Q: What does a mean-field microkinetic model on optB88-vdW//rev-vdW-DF2 (worse than guessing on published processes) give for thermal ALD of HfSi on Si-terminated HfSi(210) (axes b < c < a) from Hf(N(CH3)2)3Cp, then SiHCl3, then H2 (doses: 10 Pa for 2 s then 100 Pa for 10 s then 100 Pa for 10 s, with 5 s purges) (remark: this model missed its lab check; the model has no sink for the precursor's carbon, so any that stays limits growth; some by-products' volatility is assumed; no growth of HfSi, with solid HfN favoured; that may be false, as this functional puts deposition too far uphill)?
A: The net growth per cycle (GPC) of Hf at 300 °C is 0.00 atoms/nm² and the net growth per cycle (GPC) of Si at 300 °C is 0.00 atoms/nm².